r2SCANh gives monoclinic Ra₄Ba₂Hf₅TiO₁₈ (space group C2/m, no. 12) a total magnetic moment per atom of 0.00 μB per atom. HSE06 predicts that hexagonal KZnAs (space group P6₃/mmc, no. 194) has a calculated Eg^dir of 1.24 eV.